formula	space group	case	theory	remark	electron effective mass [m_e]
K2AcBiS4	P2/m	-	DFT-HSE06	doubtful	0.41
monoclinic benzene (C6H6)	-	at 4 gigapascals	r2SCAN+rVV10	-	1.04
GaS	R-3m	at 4 GPa	mBEEF	-	0.47
ScAgMgSe3	Cm, no. 8	constrained to the MgAgGaSe3 lattice	DFT-HSE06	doubtful	1.61
MgSiN2	Cm, no. 8	-	DFT-PBEsol	doubtful	0.49
C4Cl6Ge2O4Ru	P21/c, no. 14	-	r2SCAN+D3(BJ)	doubtful	4.50
Au2Na2SeS5	C2, no. 5	-	DFT-PBEsol	doubtful	0.48
C6H6S6	P21/c, no. 14	-	TASK	-	1.79
TiSHBr	R3m, no. 160	-	r2SCAN+D3(BJ)	-	1.47
C4H10NO5Re	Pca21, no. 29	at 1.5 gigapascals	HSEsol+SOC	doubtful	7.13
HgPbZn2S3Se	Cm	on the lattice of CdHgZn2S3Se	r2SCAN+rVV10	-	0.24
Mg3GeZn3O7	R3m, no. 160	constrained to the Mg3CdZn3O7 lattice	DFT-PBEsol	doubtful: the gap is so narrow that the bands may be inverted	0.33